DFT results

compound & symmetry & case & theory & density of electronic states g(E) within roughly 0.2 eV on either side of the Fermi level [states/eV per atom] \\
\hline
WSb2S & C2/m & (010) surface, 7.9 Å film & HSE06 & 0.424 \\